{"compound": "zinc blende GaAs", "system": "zinc interstitial (Zn_i), charge state +2", "method": "r2SCAN meta-GGA", "direction-independent on-site spring constant k of zinc [eV/Å²]": 4.7}
{"compound": "PFO(a) → PO(a) + F(a) on the Ru(0001) facet", "method": "harmonic transition-state theory on optB88-vdW//rev-vdW-DF2", "remark": "the same calculation in rev-vdW-DF2 missed its lab check on barriers", "log10 of the forward rate coefficient in s⁻¹ at 200 °C": 4.9, "log10 of the forward rate coefficient in s⁻¹ at 300 °C": 6.4, "log10 of the forward rate coefficient in s⁻¹ at 400 °C": 7.5, "log10 of the site-normalized backward rate constant in s⁻¹ at unit coverages, 300 °C": 6.9}
{"compound": "gaseous InBr2", "method": "PBE0-D3(BJ)", "molecular dipole moment [D]": 2.24, "HOMO level [eV]": -6.85, "calculated HOMO-LUMO separation [eV]": 2.46, "zero-point correction [kJ mol⁻¹]": 3.1, "standard absolute molar entropy, 298 K [J/(mol K)]": 333, "strongest infrared absorption peak, harmonic wavenumber [cm^-1]": 250}
{"compound": "one N atom replacing one O atom in amorphous In-Ga-Zn oxide (In:Ga:Zn atomic ratio 3:1:1)", "system": "where the host O had one 2.07 Å bond to Zn and three bonds to In of 2.12, 2.16 and 2.22 Å", "method": "DD-PBE0", "remark": "a learned potential made the glass; not checked against measurements, and a related check on crystals missed; a single hole may be bound too weakly; one site in one model", "(0/+) donor level below the conduction band [eV]": 0.86, "(-/0) acceptor level below the conduction band [eV]": 1.49, "(0/+) donor level above the valence band [eV]": 2.26, "(-/0) acceptor level above the valence band [eV]": 1.63}
{"compound": "Ir cluster with 2 atoms on a free-standing MoS2 single layer containing V_S at one in 16 top S sites", "system": "lowest-energy geometry found, no chemical reaction with the support", "method": "DFT (PBEsol)", "remark": "the same calculation in r2SCAN+rVV10 missed its lab check; each separated part has a vacancy of its own", "binding energy per atom relative to isolated adatoms (positive = bound) [eV]": -0.19, "energy required to detach a single atom from the cluster onto the bare surface as an isolated adatom [eV]": -0.38}
{"compound": "amorphous SiO2 slab bearing 4.1 OH per square nanometer of surface", "system": "band of the Hf-N stretch of N bonded to two C and Hf (mixed with the skeletal bend at N bonded to two C and Hf; the lower in wavenumber of 2 such; 2 modes per cell) at the reacting site before the step O-H* + O-Hf(NEtMe)3* → (O)2Hf(NEtMe)2* + HNEtMe (earlier: Hf(NEtMe)4 binds at O-H and loses NEtMe as HNEtMe), simulation cell of 1.5 nm²", "method": "DFT (PBEsol)", "remark": "such values missed their lab check in r2SCAN+rVV10; one small patch, and a learned potential made the glass", "mean harmonic wavenumber weighted by IR intensity [cm^-1]": 500}
{"compound": "Si(100)-(2×1), with one H on each dimer atom", "system": "reaction MoO2Br2 → MoO2Br* + Br* (opening one of the surface's Si-Si bonds), 1.18 nm² cell, gas at 10 Pa", "method": "transition-state theory on optB88-vdW//r2SCAN+rVV10", "remark": "r2SCAN+rVV10 missed its lab check on sticking probabilities; a lower path may exist; the product can fall back, so it assumes a further step that takes 1 s; with estimated vibrations", "log₁₀ of the net reaction rate per surface site (s⁻¹) at 150 °C, side reactions ignored": -16.3, "log₁₀ of the net reaction rate per surface site (s⁻¹) at 250 °C, side reactions ignored": -15.1, "log₁₀ of the net reaction rate per surface site (s⁻¹) at 350 °C, side reactions ignored": -14.9, "log₁₀ of the net reaction rate per surface site (s⁻¹) at 450 °C, side reactions ignored": -14.7}
{"compound": "zinc blende GaSb", "space_group": "No. 216", "system": "manganese on the gallium site (Mn_Ga), at the chemical-potential limit giving the lowest formation energy, Δμ(Mn) = -0.38 eV, Δμ(Ga) = -0.19 eV (elemental references)", "method": "r2SCAN+rVV10 with HSE06 band edges", "remark": "an unsure finite-size correction; the defect may not keep this charge in a larger cell; not checked against measurements", "defect formation energy at the valence band maximum (q = -2) [eV]": 2.92}
{"compound": "amorphous HfO2 surface bearing 6.7 OH groups per nm²", "system": "(cyclopentadienyl)tris(dimethylamido)hafnium adsorbed on a full inhibitor layer of (dimethylamino)trimethylsilane (bound by SiMe3(NMe2) + H* → SiC3H9* + C2H7N; 2.5 per nm²), less one molecule per cell,, supercell area of 1.19 nm²", "method": "transition-state theory on rev-vdW-DF2//r2SCAN+rVV10", "remark": "not checked against measurements; one patch of a glass that a learned potential made; with estimated vibrations", "activation energy of non-dissociative desorption at 250 °C (Arrhenius) [eV]": 0.85, "lg(k_des/s⁻¹), molecular desorption, T = 150 °C": 9.0, "lg(k_des/s⁻¹), molecular desorption, T = 250 °C": 10.9, "lg(k_des/s⁻¹), molecular desorption, T = 350 °C": 12.2}
{"compound": "SiHCl3_ads → SiCl3_ads + H_ads on silicon-terminated tetragonal MoSi2(112)", "method": "rev-vdW-DF2", "length of the breaking Si-H bond in the transition state [Å]": 1.60, "transition-state imaginary-mode wavenumber with immobile slab atoms, sign dropped [cm^-1]": 114, "q_Bader(ads) at the TS [e]": -0.36, "E_ZPE(TS) − E_ZPE(IS) [eV]": -0.08}
{"compound": "gas-phase dissociative ionization e⁻ + Zr(NMe2)2 → Zr(NMe2)⁺ (rearranged) + NMe2 + 2 e⁻", "method": "ωB97M-V//ωB97X-D3(BJ)", "remark": "not checked against measurements; a ground state's spin is unsure; spin-contaminated", "Eth (thermochemical, 0 K) [eV]": 9.49}
{"compound": "interstitial O2 molecule in amorphous In-Ga-Zn oxide (In:Ga:Zn = 2:1:3)", "system": "at a site beside a void where it rests at charge 0 as a triplet O2 molecule, with O bonded to Zn at 2.39 Å, and O bonded to Zn at 2.20 Å, Zn at 2.35 Å, Fermi level at the conduction band minimum, against O2 gas", "method": "HSE06 hybrid DFT", "remark": "a learned potential made the glass; not checked against measurements, and a related check on crystals missed; without dispersion; one site in one model", "charged-state formation energy (q = 0) [eV]": 1.57, "charged-state formation energy (q = -1) [eV]": 0.90, "charged-state formation energy (q = -2) [eV]": 0.18}
{"compound": "clean (10-10) surface of AlN", "system": "reaction Hf(NMe2)4 → Hf(NMe2)3* + NMe2* (dissociative adsorption), surface supercell of 0.93 nm²", "method": "transition-state theory on r2SCAN+rVV10", "remark": "this method missed its lab check on barriers; a barrierless path may exist; a higher saddle may lie on the way; a lower path may exist; crowded by its periodic images; the saddle covers only a later part of the step", "log10[k(100 °C)/s⁻¹], starting from the first state of the path": 9.3, "log10[k(200 °C)/s⁻¹], starting from the first state of the path": 10.1, "log10[k(300 °C)/s⁻¹], starting from the first state of the path": 10.6, "log10[k(400 °C)/s⁻¹], starting from the first state of the path": 11.0}
{"compound": "reaction TiI4* + Si* → TiI3* + SiI* on Si-terminated C54-TiSi2(111) precovered with 8.8 Si per nm²", "system": "A = 1.36 nm²", "method": "rev-vdW-DF2", "remark": "this method missed its lab check on clean surfaces' barriers", "activation barrier with respect to the separately adsorbed reactants [eV]": 0.34, "transition-state destabilization relative to the clean surface, both energies referenced to the gas (positive = less stable) [eV]": 1.13}
{"compound": "isolated slab with 6 metal-atom layers built from bulk P21/c ZrO2 in the (001) orientation", "system": "uncovered surfaces, 2×1 periodic cell", "method": "r2SCAN+rVV10", "remark": "not checked against measurements; the k-mesh can miss a band edge", "mean electron affinity χ of the two faces, referenced to the bulk conduction band minimum [eV]": 4.16}
{"compound": "two-atom system of uncharged Ni and Sb in free space", "system": "most stable electronic state found, E = 0 for the dissociated atoms", "method": "scalar-relativistic PBE0", "remark": "not checked against measurements", "interatomic potential energy U(r) at r = 0.7 Å [eV]": 659.1, "interatomic potential energy U(r) at r = 0.8 Å [eV]": 403.4, "interatomic potential energy U(r) at r = 0.9 Å [eV]": 253.7, "interatomic potential energy U(r) at r = 1 Å [eV]": 158.7, "interatomic potential energy U(r) at r = 1.1 Å [eV]": 98.27, "interatomic potential energy U(r) at r = 1.2 Å [eV]": 61.22}